We ran r²SCAN on neutral Se on the S site (site 1 of 2) in Zn₇S₄Se₃ (R3) (28-atom simulation cell, with respect to the elemental phases) and found that its formation energy is 0.33 eV.

We ran PET-OMat-S (machine-learned potential) on a neutral vacant In site (site 3 of 3) in Ga₅In₃Sb₈ (P3m1) (48-atom simulation cell, with respect to the elemental phases) and found that its formation energy is 1.75 eV.

We ran r²SCAN on neutral Al on the Ni site (site 1 of 2) in Al₆CuAgNi₂ (P3m1) (40-atom simulation cell, with respect to the elemental phases) (remark: doubtful) and found that its formation energy is 2.61 eV.

We ran vdW-DF3-opt1 on a neutral Hf-on-Nb antisite in Hf4NbN4 (I4/m) (36-atom cell, from the pure elements) (remark: doubtful: it includes the strain energy of another functional's geometry) and found that its formation energy is -0.55 eV.

When a neutral Se vacancy in Ge6S3SeTe2 (Pm) (48-atom cell, from the pure elements) is calculated with GGA-PBEsol, the formation energy is 2.28 eV.

When a neutral vacant Pd site (next to 2 Co, 6 Ni and 5 Pd) in Ni₅Pd₂Co₃ (Cm) (30-atom simulation cell, with respect to the elemental phases) is calculated with r²SCAN-L (remark: doubtful: it includes the strain energy of another functional's geometry), the formation energy is 1.27 eV.

We ran GGA-PBEsol on a neutral Ga interstitial in Ga2AlPAs2 (C2) (48-atom cell, from the pure elements) (remark: doubtful) and found that its formation energy is 2.67 eV.

When a neutral O vacancy in NpOS (P4/nmm) (24-atom cell, from the pure elements) is calculated with r²SCAN (remark: doubtful: the cell isn't fully relaxed), the formation energy is 2.95 eV.

We ran N12 on neutral interstitial C in CoMo₅Ta₆ (Immm) (24-atom simulation cell, with respect to the elemental phases) (remark: doubtful: it includes the strain energy of another functional's geometry) and found that its formation energy is -0.09 eV.

When a neutral vacant Rh site in Zn₃Rh₂Y (P6/mmm) (36-atom simulation cell, with respect to the elemental phases) is calculated with HSE (remark: doubtful: it includes the strain energy of another functional's geometry), the formation energy is 1.74 eV.

We ran r²SCAN on a neutral Ti vacancy (site 1 of 2) in ZrTi2GeO8 (Cmm2) (48-atom cell, from the pure elements) and found that its formation energy is 16.05 eV.

We ran HSE on neutral interstitial Li in LiRbTeCl₆ (P312) (27-atom simulation cell, with respect to the elemental phases) (remark: doubtful: it includes the strain energy of another functional's geometry) and found that its formation energy is -1.04 eV.

When neutral Al on the Sb site (site 2 of 2) in Al₇As₄Sb₃ (Imm2) (28-atom simulation cell, with respect to the elemental phases) is calculated with GGA-PBEsol, the formation energy is 2.61 eV.

When a neutral vacant Sr site in ZnMg₄Sr (Pmma) (48-atom simulation cell, with respect to the elemental phases) is calculated with HSE (remark: doubtful: it includes the strain energy of another functional's geometry), the formation energy is 2.07 eV.

When neutral Y on the Ga site in Ga₂Au₂Y (I4/mmm) (25-atom simulation cell, with respect to the elemental phases) is calculated with SevenNet-l3i5 (machine-learned potential), the formation energy is -0.10 eV.

When a neutral vacant Ba site in InBaO₃ (Pm3̄m) (35-atom simulation cell, with respect to the elemental phases) is calculated with r²SCAN+SOC (remark: doubtful: it includes the strain energy of another functional's geometry), the formation energy is 10.35 eV.

We ran PET-OMat-S (machine-learned potential) on neutral Br on the P site in Ca₄PAsBr₂ (P2/m) (32-atom simulation cell, with respect to the elemental phases) and found that its formation energy is 0.41 eV.

When neutral Si on the Ge site (next to 2 Ge and 2 Si) in Ge₅Si₉C₂ (Pm) (32-atom simulation cell, with respect to the elemental phases) is calculated with LAK (remark: doubtful: it includes the strain energy of another functional's geometry), the formation energy is -0.29 eV.

When neutral Ge on the Se site in CdTl₂GeSe₄ (I4̄2m) (32-atom simulation cell, with respect to the elemental phases) is calculated with GGA-PBEsol, the formation energy is 2.33 eV.

We ran HSE on neutral Al on the Nb site (next to 1 C and 3 N) in AlNb₃C₂N₂ (P3m1) (32-atom simulation cell, with respect to the elemental phases) (remark: doubtful: it includes the strain energy of another functional's geometry) and found that its formation energy is -1.21 eV.

We ran GGA-PBEsol on neutral interstitial Si in CoHfSi (Pnma) (24-atom simulation cell, with respect to the elemental phases) and found that its formation energy is 2.79 eV.

When neutral Ti on the Zr site in TiZrSe₄ (C2/m) (36-atom simulation cell, with respect to the elemental phases) is calculated with r²SCAN+D3(BJ), the formation energy is 0.81 eV.

We ran r²SCAN on neutral P on the Al site (site 1 of 2) in Al₂Ga₄PAs₅ (P1) (24-atom simulation cell, with respect to the elemental phases) (remark: doubtful) and found that its formation energy is 3.14 eV.

We ran r²SCAN on a neutral vacant Ti site in Sn₂V₅Ti (P4̄m2) (32-atom simulation cell, with respect to the elemental phases) and found that its formation energy is 2.15 eV.